Q: What does r²SCAN give for a substitutionally disordered alloy of In0.5Lu1.5Si2O7 [C2/m, #12]?
A: The volume per atom is 12.4 Å³/atom.

Task: estimate the r²SCAN result for Sc5As4Te [Immm, #71].
Answer: volume per atom 21.5 Å³/atom